PbCdSTe (space group Cm)
functional: RPBE
calculated energy gap: 0.45 eV